- NiCu [P4/nmm], (001) slab, 7.0 Å film: WC (remark: doubtful: it includes the strain energy of another functional's geometry) surface energy σ 1.84 J m⁻²
- Ti₂AuCu [P4mm], (110) slab, 4.5 Å film: r2SCAN (remark: doubtful: it includes the strain energy of another functional's geometry) surface energy σ 1.76 J m⁻²
- Fe₃Ni₂ [C2/m], (001) slab, 16.5 Å film: r2SCAN+rVV10 (remark: doubtful: it includes the strain energy of another functional's geometry) surface energy σ 2.78 J m⁻²
- Mo₂N [P6₃/mmc], (101̄0) slab, 7.5 Å film: PBE surface energy σ 2.59 J m⁻²